DFT results

* tetragonal ZrNbW4Cr2N4 in I4mm, no. 107, +2.4% [001] uniaxial strain: PBEsol cell volume per atom 11.7 Å3/atom